{"compound": "sapphire (Al2O3)", "system": "Hf substituting for Al neighboring an Al vacancy, charge -1, spin 1/2, about C1 symmetry, nucleus: Al with 6 O at 1.85 to 1.94 Å, 1.89 Å from the atom with the most spin", "method": "HSE06 hybrid DFT", "remark": "the isotropic part lacks core polarization", "principal ²⁷Al hyperfine coupling of smallest magnitude [MHz]": -17.2, "intermediate-magnitude principal value of the ²⁷Al hyperfine tensor [MHz]": -20.4, "²⁷Al principal hyperfine constant Aii (largest in magnitude) [MHz]": -20.6}
{"compound": "wurtzite AlN", "system": "Li substituting for Al neighboring Si substituting for Al, charge 0, spin 1/2, about C1 symmetry, nucleus: Al with 4 N at 1.87 to 1.91 Å, 1.89 Å from the atom with the most spin, the higher in isotropic coupling's size of 2 such", "method": "HSE06 hybrid DFT", "remark": "the isotropic part lacks core polarization", "principal ²⁷Al hyperfine coupling of smallest magnitude [MHz]": -24.6, "intermediate-magnitude principal value of the ²⁷Al hyperfine tensor [MHz]": -27.2, "²⁷Al principal hyperfine constant Aii (largest in magnitude) [MHz]": -28.0}